crystal, system, functional, remark, result
reaction Ti(N(CH3)2)2* + H* → Ti(N(CH3)2)* + HN(CH3)2* on Si-terminated C54-TiSi2(111), -, rev-vdW-DF2, "this method missed its lab check; the saddle is only one stage's, and another may be higher; DFT didn't follow the whole path", activation barrier from the separately adsorbed reactants 1.04 eV
am-InGaZnO4, "O atom (bonded to 2 In, 1 Ga and 1 Zn; 2.95 Å from the defect) at an O vacancy (charge +2; the missing O was bonded to 2 In and 2 Ga; nearest metals Ga at 2.2 Å, In at 2.3 Å, Ga at 2.3 Å, In at 2.7 Å and Zn at 3.0 Å)", HSE06 on r2SCAN geometries, such values missed their lab check; a learned potential made the glass; includes a lasting rearrangement of the glass, quadrupole coupling C_Q of ¹⁷O 1.37 MHz
"SiGe:Bi (F-43m, N_Bi = 8.7×10²⁰ cm⁻³, 3.7% of Ge sites)", "ordered alloy supercell, periodic charge-neutral doping, pristine r2SCAN lattice constants, SOC not included", r2SCAN, the same calculation in HSE06 missed its lab check, calculated change in the band gap on doping (between the host-like band edges) -0.053 eV
"aqueous conversion of [CuI(H2O)3] (tetrahedral, singlet) to [CuI(H2O)2] (trigonal planar, singlet)", equation balanced using liquid H2O, ωB97M-V/SMD//B3LYP-D4 with 12 explicit outer waters and a learned potential's vibrations, not checked against measurements; unsure by about 10 kJ/mol, standard Gibbs energy change at 25 °C 7.0 kJ/mol